compound & space group & theory & volume per atom [Å³/atom] \\
\hline
Ag$_{8}$Zn$_{2}$Ga & C2/m, #12 & DFT (r2SCAN) & 17 \\
Ti$_{2}$AlB$_{2}$ & P-6m2, #187 & DFT (r2SCAN) & 12 \\